{"compound": "WP2 (tungsten diphosphide)", "space_group": "I4/mmm", "method": "r2SCAN+D3(BJ)", "density of states within about 0.2 eV of the Fermi level [states/eV per atom]": 0.507, "mean Fermi velocity [10⁵ m/s]": 7.377}
{"compound": "PtVSe4", "space_group": "C2/m", "system": "-0.8% (100) biaxial strain", "method": "RPBE", "density of states within about 0.2 eV of the Fermi level [states/eV per atom]": 0.408, "spin polarisation near the Fermi level [%]": 61.23, "largest spin moment on one atom [μB]": 1.386}
{"compound": "B2 cobalt aluminide", "space_group": "Pm-3m", "method": "PBE", "density of states within about 0.2 eV of the Fermi level [states/eV per atom]": 0.440, "mean Fermi velocity [10⁵ m/s]": 3.130, "energy relative to the P2/m structure [meV/atom]": -182.7}
{"compound": "MoTaS4", "system": "2D sheet, +4.5% in-plane biaxial strain", "method": "PBEsol", "density of states within about 0.2 eV of the Fermi level [states/eV per atom]": 0.397}
{"compound": "Sn2Cu3Pd3", "space_group": "R3m", "system": "constrained to the Co3Cu3Sn2 lattice", "method": "r2SCAN+rVV10", "density of states within about 0.2 eV of the Fermi level [states/eV per atom]": 0.291}
{"compound": "TlNdTe2", "space_group": "R-3m", "system": "on the lattice of CsNdTe2", "method": "PBEsol", "density of states within about 0.2 eV of the Fermi level [states/eV per atom]": 1.428, "mean Fermi velocity [10⁵ m/s]": 0.773, "spin polarisation near the Fermi level [%]": 97.89, "largest spin moment on one atom [μB]": 3.040}
{"compound": "monoclinic barium bismuthate", "space_group": "C2/m", "method": "PBE", "remark": "doubtful", "density of states within about 0.2 eV of the Fermi level [states/eV per atom]": 0.051}
{"compound": "CoRh", "space_group": "P3m1", "system": "-2.4% (0001) biaxial strain", "method": "PBE", "density of states within about 0.2 eV of the Fermi level [states/eV per atom]": 1.185, "mean Fermi velocity [10⁵ m/s]": 3.201, "spin polarisation near the Fermi level [%]": -9.16, "largest spin moment on one atom [μB]": 1.668}
{"compound": "ReSSe", "system": "2D sheet", "method": "r²SCAN", "density of states within about 0.2 eV of the Fermi level [states/eV per atom]": 1.052}
{"compound": "InAu2", "space_group": "P63/mmc", "method": "PBE", "density of states within about 0.2 eV of the Fermi level [states/eV per atom]": 0.246}
{"compound": "mitrofanovite Pt3Te4", "method": "LDA", "density of states within about 0.2 eV of the Fermi level [states/eV per atom]": 0.327}
{"compound": "Al2AuInP4", "space_group": "Pmm2", "method": "r²SCAN", "density of states within about 0.2 eV of the Fermi level [states/eV per atom]": 0.326}
{"compound": "ZnTi6Sb", "space_group": "P-6m2", "system": "P = 7.5 GPa", "method": "PBEsol", "density of states within about 0.2 eV of the Fermi level [states/eV per atom]": 0.827}
{"compound": "TiHfSe2Te2", "space_group": "P3m1", "method": "r2SCAN+rVV10", "density of states within about 0.2 eV of the Fermi level [states/eV per atom]": 0.271}
{"compound": "CuNiTi2", "space_group": "P21/m", "method": "r²SCAN", "density of states within about 0.2 eV of the Fermi level [states/eV per atom]": 0.667}
{"compound": "VTiHf3N5", "space_group": "Imm2", "system": "+2% uniaxial deformation along [010], cell otherwise fixed", "method": "PBEsol", "remark": "doubtful", "density of states within about 0.2 eV of the Fermi level [states/eV per atom]": 0.551}
{"compound": "CoV2YH6", "space_group": "Amm2", "system": "constrained to the ScV2CoH6 lattice", "method": "LDA", "density of states within about 0.2 eV of the Fermi level [states/eV per atom]": 0.495}
{"compound": "LaTiCoAu", "space_group": "Amm2", "method": "PBEsol", "density of states within about 0.2 eV of the Fermi level [states/eV per atom]": 1.015, "mean Fermi velocity [10⁵ m/s]": 2.436}
{"compound": "PbGeCSi", "space_group": "Pm", "method": "PBEsol", "remark": "doubtful", "density of states within about 0.2 eV of the Fermi level [states/eV per atom]": 0.208}
{"compound": "Ni3PtGe2Si2", "space_group": "Pm", "system": "uniaxial [001] strain of +3%", "method": "PBE", "density of states within about 0.2 eV of the Fermi level [states/eV per atom]": 0.338}
{"compound": "BaLaCo2O6", "space_group": "P4/mmm", "system": "spins ferromagnetic", "method": "LDA+U", "density of states within about 0.2 eV of the Fermi level [states/eV per atom]": 0.286, "spin polarisation near the Fermi level [%]": -20.06}
{"compound": "CaCu5-type Co5Gd", "method": "PBE+U", "remark": "not the ground state", "density of states within about 0.2 eV of the Fermi level [states/eV per atom]": 1.561, "spin polarisation near the Fermi level [%]": -75.40}
{"compound": "TiTaCN", "space_group": "P4/mmm", "system": "[001]–[100] shear strain: +3.6%", "method": "r²SCAN", "density of states within about 0.2 eV of the Fermi level [states/eV per atom]": 0.333, "mean Fermi velocity [10⁵ m/s]": 8.287, "energy relative to the unstrained cell [meV/atom]": 7.212, "shear stress [GPa]": 6.265}
{"compound": "GaB3As2Sb2", "space_group": "P3m1", "method": "LDA", "density of states within about 0.2 eV of the Fermi level [states/eV per atom]": 0.040}
{"compound": "RuTiO4", "space_group": "Cmmm", "system": "[001]–[010] shear strain: +3.6%", "method": "PBE", "density of states within about 0.2 eV of the Fermi level [states/eV per atom]": 0.685}
{"compound": "PbRuS4", "space_group": "Cmmm", "method": "PBE", "density of states within about 0.2 eV of the Fermi level [states/eV per atom]": 0.924}
{"compound": "ScMoAs2", "space_group": "P-6m2", "system": "at 7.5 GPa", "method": "LAK", "density of states within about 0.2 eV of the Fermi level [states/eV per atom]": 0.634}
{"compound": "GeSiCSn", "space_group": "P3m1", "method": "r²SCAN", "density of states within about 0.2 eV of the Fermi level [states/eV per atom]": 0.167}
{"compound": "Al2RhCo", "space_group": "P4/mmm", "method": "optB86b-vdW", "density of states within about 0.2 eV of the Fermi level [states/eV per atom]": 0.363, "mean Fermi velocity [10⁵ m/s]": 3.546, "spin polarisation near the Fermi level [%]": 23.44, "largest spin moment on one atom [μB]": 0.258}
{"compound": "NbSTe", "space_group": "R3m", "method": "PBE+D3(BJ)", "density of states within about 0.2 eV of the Fermi level [states/eV per atom]": 1.051, "mean Fermi velocity [10⁵ m/s]": 2.079}
{"compound": "SnPdCu2", "space_group": "Fm-3m", "method": "TPSS", "density of states within about 0.2 eV of the Fermi level [states/eV per atom]": 0.332, "mean Fermi velocity [10⁵ m/s]": 9.763}
{"compound": "Nb3TaC2N2", "space_group": "C2/m", "system": "(100) plane strained biaxially by +4.5%, remaining dimensions unchanged", "method": "PBE", "density of states within about 0.2 eV of the Fermi level [states/eV per atom]": 0.406, "energy relative to the unstrained cell [meV/atom]": 86.66, "mean in-plane stress, positive in tension [GPa]": 25.71}